Simulation summary

- MgZnTi2O6 (R-3): DFT (r2SCAN) cell volume per atom 10 Å³ per atom